{"formula": "orthorhombic Ba₃AlSb₃", "sg": "Cmce, no. 64", "xc": "r2SCAN+rVV10", "field gradient Vzz (Al) [×10²¹ V/m²]": -0.58, "field gradient's asymmetry (Al)": 0.71, "quadrupole coupling size (Al) [MHz]": 2.06, "highest NQR line (Al) [MHz]": 0.571}
{"formula": "monoclinic EuCu(CO₃)₂", "sg": "C2/c, no. 15", "xc": "r2SCAN+U", "field gradient Vzz (Cu) [×10²¹ V/m²]": -1.26, "field gradient's asymmetry (Cu)": 0.83, "quadrupole coupling size (Cu) [MHz]": 6.71, "highest NQR line (Cu) [MHz]": 3.72, "field gradient Vzz (C) [×10²¹ V/m²]": 2.91, "field gradient's asymmetry (C)": 0.21}
{"formula": "orthorhombic La₄SiSbN", "sg": "Cmcm, no. 63", "xc": "r2SCAN+rVV10", "field gradient Vzz (N) [×10²¹ V/m²]": 2.96, "field gradient's asymmetry (N)": 0.11, "quadrupole coupling size (N) [MHz]": 1.46, "highest NQR line (N) [MHz]": 1.14}
{"formula": "tetragonal Y₂Cu₄Ge₃Si", "sg": "P-4m2, no. 115", "xc": "r²SCAN", "field gradient Vzz (Y) [×10²¹ V/m²]": 2.94, "field gradient's asymmetry (Y)": 0.15, "field gradient Vzz (Si) [×10²¹ V/m²]": -4.21, "field gradient's asymmetry (Si)": 0.00}
{"formula": "MnFePd6", "sg": "P4/mmm", "xc": "r²SCAN", "field gradient Vzz (Mn) [×10²¹ V/m²]": 0.24, "field gradient's asymmetry (Mn)": 0.00, "quadrupole coupling size (Mn) [MHz]": 1.95, "highest NQR line (Mn) [MHz]": 0.585, "field gradient Vzz (Fe) [×10²¹ V/m²]": -0.26, "field gradient's asymmetry (Fe)": 0.00}
{"formula": "Ca2MgO3", "sg": "Immm", "xc": "r²SCAN", "field gradient Vzz (Ca) [×10²¹ V/m²]": 0.90, "field gradient's asymmetry (Ca)": 0.26, "quadrupole coupling size (Ca) [MHz]": 0.891, "highest NQR line (Ca) [MHz]": 0.190, "field gradient Vzz (Mg) [×10²¹ V/m²]": 1.29, "field gradient's asymmetry (Mg)": 0.57}
{"formula": "CuIn2AsS2", "sg": "I-4m2", "xc": "r²SCAN", "field gradient Vzz (S) [×10²¹ V/m²]": 6.31, "field gradient's asymmetry (S)": 0.82, "quadrupole coupling size (S) [MHz]": 10.6, "highest NQR line (S) [MHz]": 5.86}
{"formula": "tetragonal Ag₆Al", "sg": "I4/mmm, no. 139", "xc": "r²SCAN", "field gradient Vzz (Al) [×10²¹ V/m²]": -0.27, "field gradient's asymmetry (Al)": 0.00, "quadrupole coupling size (Al) [MHz]": 0.953, "highest NQR line (Al) [MHz]": 0.286}
{"formula": "KTlZnCl4", "sg": "P21/m", "xc": "r2SCAN+rVV10", "field gradient Vzz (K) [×10²¹ V/m²]": -1.54, "field gradient's asymmetry (K)": 0.30, "quadrupole coupling size (K) [MHz]": 2.25, "highest NQR line (K) [MHz]": 1.14, "field gradient Vzz (Tl) [×10²¹ V/m²]": -3.67, "field gradient's asymmetry (Tl)": 0.09}
{"formula": "rhombohedral Na₅AuSb₂", "sg": "R-3m, no. 166", "xc": "r2SCAN+rVV10", "field gradient Vzz (Sb) [×10²¹ V/m²]": 12.9, "field gradient's asymmetry (Sb)": 0.00, "quadrupole coupling size (Sb) [MHz]": 169, "highest NQR line (Sb) [MHz]": 50.7}
{"formula": "monoclinic TiAu₆In₂", "sg": "C2/m, no. 12", "xc": "r²SCAN", "field gradient Vzz (Ti) [×10²¹ V/m²]": -2.19, "field gradient's asymmetry (Ti)": 0.79, "quadrupole coupling size (Ti) [MHz]": 13.1, "highest NQR line (Ti) [MHz]": 2.62, "field gradient Vzz (In) [×10²¹ V/m²]": 7.89, "field gradient's asymmetry (In)": 0.72}
{"formula": "monoclinic Y₄RhTeSe₂", "sg": "P2/m, no. 10", "xc": "r2SCAN+rVV10", "field gradient Vzz (Rh) [×10²¹ V/m²]": -7.43, "field gradient's asymmetry (Rh)": 0.32, "field gradient Vzz (Te) [×10²¹ V/m²]": 3.60, "field gradient's asymmetry (Te)": 0.21}